| Formula | Space group | System | Method | Remark | Result |
|---|---|---|---|---|---|
| one B atom on free-standing monolayer H-phase MoS2 with the closest cross-face pair of S vacancies | - | at the point of landing | RPBE-D3(0) on r2SCAN+rVV10 geometries | - | total spin magnetic moment 1 μ_B |
| polar orthorhombic Hf0.5Zr0.5O2(111) thin film (space group Pca2_1) with platinum (111) top and bottom electrodes shorted together | - | 6 cation planes thick, ordered alloy, fcc Pt strained to fit the film, abrupt single-domain model, polarization counted from cubic fluorite, with La in place of all the outermost cations and 1/2 O removed for each outermost cation at its top interface, polarized away from the top interface, at the interface that the polarization points away from | r2SCAN+rVV10 | not checked against measurements; the film reconstructed here | interface distance d from the film's terminal cations to the electrode's first atomic layer 3.12 Å; interface-plane rumpling on the electrode side 0.32 Å; net charge of the nearer electrode half by Bader partitioning, normalised to interface area -0.29 e/nm²; average net Bader charge of the outermost O in the film -1.15 e; height of the film's outermost O atom relative to its last cation plane 1.10 Å |
| clean Ru(0001) surface | - | band of the skeletal bend at CH bonded to two C and N (mixed with the rock of CH3 bonded to C; Ru-N stretch of N bonded to two C and Ru; the highest in wavenumber of 3 such; one mode per cell) at the reacting site after the step SiH3(NiPr2) → SiH3* + NiPr2*, cell covering 1.0 square nanometres | r2SCAN+rVV10 | not checked against measurements; the product may have lower forms | absolute IR intensity A per cell (E-field perpendicular to the surface) 0.6 km/mol |
| the aqueous cleavage of the Si-Si bond of SiH(SiH3)2-SiH3 (a cluster model of silicon) by HF | - | 2 further explicit waters, etchant at 1 mol/L, an alternative to the lowest path found, associative path | DLPNO-CCSD(T)/CBS//B3LYP-D4 plus ωB97M-V/SMD solvation | this method missed its lab check | Gibbs energy of activation at 25 °C taken as the largest increase from the reactants or any preceding minimum 154.0 kJ/mol |
| gaseous RuMeCl2 | - | name: dichloro(methyl)ruthenium | binary-encounter-Bethe (BEB) theory on Hartree-Fock orbitals with an ωB97M-V threshold | not checked against measurements | 10 eV total electron ionisation (EI) cross-section 0.0335 Å²; 12 eV total electron ionisation (EI) cross-section 0.230 Å²; 15 eV total electron ionisation (EI) cross-section 1.75 Å²; 20 eV total electron ionisation (EI) cross-section 4.85 Å² |
| wurtzite ZnS with 33.3% Ca on the cation sublattice | - | zero pressure, single Zn32Ca16S48 SQS realization, uniform (no nucleation or domain walls) switching through the layered hexagonal structure | r2SCAN+rVV10 | not checked against measurements | polarisation switching barrier 151.2 meV per formula unit; energy difference between the reversed and initial states at fixed dopant positions 2.5 meV per formula unit; half of the polarisation reversal 2P_s along the c-axis 50.0 μC/cm2 |
| H_i defect in amorphous In-W oxide, cation ratio In:W = 5:1 | - | 165-atom supercell, sample 4 | r2SCAN + transition-state theory | a learned potential made the glass; not checked against measurements | ratio of proton to deuteron diffusion coefficients at 100 °C 1.4; ratio of proton to deuteron diffusion coefficients at 200 °C 1.4; ratio of proton to deuteron diffusion coefficients at 300 °C 1.4; ratio of proton to deuteron diffusion coefficients at 400 °C 1.4 |
| amorphous In-Ga-Zn oxide (In:Ga:Zn = 3:1:2) | - | O atom (bonded to 1 In, 1 Ga and 2 Zn; 3.76 Å from the defect) at interstitial H (charge +1; as a hydroxyl; nearest metals Zn at 2.4 Å, In at 2.5 Å, Zn at 2.7 Å, In at 2.8 Å and Ga at 2.8 Å) | r²SCAN | not checked against measurements; a learned potential made the glass; without the cell's charged background, about 0.2 eV higher per unit of positive charge; with the core hole its sign may differ | initial-state O 1s binding energy relative to the average for oxygen in the defect-free film 0.98 eV; initial-state O 1s core-level binding energy shift relative to the same atom in the defect-free structure 0.23 eV |
| a bilayer of SnSSe (Se-Sn-S from the bottom) on GaSe in AbbA BaC stacking | - | sites lettered from the bottom, anions in capitals, strained to a common lattice | rev-vdW-DF2 | not checked against measurements | valence band maximum with respect to the top-surface vacuum level -6.304 eV; CBM vs. vacuum (top surface) -5.708 eV |
| diffusion of boron along the Σ5 (310)[001] symmetrical tilt grain boundary in body-centered cubic molybdenum | - | - | RPBE | the same calculation in r2SCAN missed its lab check | B_i migration barrier, [001] direction 2.03 eV; B_i migration barrier, [1-30] direction 2.03 eV |
| MgZnO2 (Pmc21) with Ga on 12.5% of the Zn sites (2.6×10²¹ cm⁻³) | - | ordered alloy, periodic array of neutral dopants, at the undoped r2SCAN lattice, no spin-orbit coupling | LAK on r2SCAN geometries | the same calculation in HSE06 missed its lab check | theoretical Δ(E_C − E_V) on doping for the host-like band edges -0.079 eV |
| free-standing (011) slab of polar orthorhombic (Pca21) ZrO2 with 4 cation layers | - | polar axis [001], coverage of 3 H2O per 38 Å² on each face, with 1 H⁺ per 38 Å² shifted from the positive face to the negative face | r2SCAN on r2SCAN+rVV10 geometries | not checked against measurements; some molecules are loosely bound and turn easily; sensitive to the arrangement of H | vacuum-level shift on going from the negatively to the positively polarised face -0.74 eV |
| short-circuited CoSi2/o-Hf0.5Zr0.5O2/CoSi2 heterostructure (polar Pca2_1 phase, Si-terminated electrodes, all layers (001)-oriented) | - | 8 cation planes thick, ordered alloy, fluorite-type CoSi2 strained to fit the film, abrupt single-domain model, polarization counted from cubic fluorite, with 1/2 O added for each outermost cation at its top interface, at the top electrode | PBEsol on r2SCAN+rVV10 geometries | the same calculation in r2SCAN+rVV10 missed its lab check; the electrode is strained by up to 5.1%; includes any change in the interface's bonding | change in electron barrier height on polarisation reversal (pointing away from the electrode minus towards it) 1.32 eV |
| amorphous Ga-Zn mixed oxide with a molar Ga-to-Zn ratio of 5:1 | - | O atom (bonded to 2 Ga and 1 Zn; to 3 Ga and 1 Zn without the defect; 2.91 Å from the defect) at an O vacancy (charge 0; the missing O was bonded to 2 Ga and 1 Zn; nearest metals Zn at 1.6 Å, Ga at 1.7 Å, Ga at 1.7 Å, Ga at 3.2 Å and Ga at 3.7 Å) | r²SCAN | such values missed their lab check; a learned potential made the glass | ¹⁷O QCC (C_Q) 4.38 MHz; asymmetry parameter η of the electric field gradient tensor 0.88 |
| the reaction NH2* + O* → NH* + OH* on Sc/Si-terminated ScSi(010) (axes c < a < b) | - | - | RPBE//rev-vdW-DF2 | - | activation energy relative to the separately adsorbed reactants 1.25 eV |
| ZnGaInO4 | P2/m | N–N defect pair (NO–NO), Ga and Zn ordered in rows, charge +2, spin 1, on the O site with 2 Ga and 2 Zn at a mean 1.99 Å and the O site with 3 In and 1 Zn at a mean 2.12 Å, about C1 symmetry, nucleus: Ga with 4 O at 1.87 to 2.13 Å and 1 N at 2.00 Å, 2.81 Å from the atom with the most spin | PBEsol on HSE06 geometries | the ground state is unsure | ⁶⁹Ga quadrupole coupling constant -15.3 MHz; Voronoi spin population of the atom 0.065 electrons |